Calculated properties

Compound & System & Theory & Remark & Net Mo growth per cycle (100 °C) [atoms/nm²] \\
\hline
thermal ALD of Mo on Mo(321) from MoCl5, then Si2H6 & doses: 10 Pa for 2 s then 100 Pa for 10 s, with 5 s purges & a mean-field microkinetic model on optB88-vdW//rev-vdW-DF2 (worse than guessing on published processes) & this model missed its lab check; every site acts as a step edge in the model; some by-products' volatility is assumed; no growth of Mo; that may be false, as this functional puts deposition too far uphill; a gap in growth may be false, as a full layer can jam in the model & 0.00 \\